## zinc hexafluorostannate (ZnSnF6) (R-3, No. 148), +3% biaxial strain in the (0001) plane
PBEsol results
lowest ω_opt(Γ) (< 0 if imaginary): 85.67 1/cm
mean high-frequency relative permittivity: 2.347
polarization-averaged long-wavelength refractive index: 1.532
birefringence (n_e − n_o): 0.005

## Ga2 Nb1 O8 Ta1 (Cmmm, No. 65)
r2SCAN results
average electron effective mass: 0.70 m_e

## beryllium peroxide (BeO2) (Pa-3, No. 205), -1% biaxial strain in the (001) plane
r²SCAN+D3(BJ)-ATM results
average volume per atom: 6.4 Å³/atom

## Ge1 Mn2 (P63/mmc, No. 194)
r2SCAN results
average volume per atom: 13.8 Å³/atom

## Ba2AuSb (Amm2)
PET-OMat-S (machine-learned potential) results
average volume per atom: 38.0 Å³/atom

## Ba1 Na2 Se4 Si1 (I-42m, No. 121)
SCAN results
m_h* (harmonic average over directions): 1.028 m_e

## In1 Lu1 Rb2 S4 (P2/m, No. 10), on the lattice of Rb2InScS4
PBEsol results
static dielectric constant: 12.7

## Y6WO12 (R-3), +3% biaxial strain in the (11-20) plane, other dimensions held
r2SCAN results
remark: without LO-TO splitting
ω_max(Γ): 755 1/cm